First-principles data

EV93 predicts that Pt₅Ni₇ [Pmmm, #47] has a density of states N(E) averaged over approximately EF ± 0.4 eV of 1.337 states/eV per atom, a spin polarization near EF of -55.09 % and a largest on-site spin moment of 0.813 Bohr magnetons.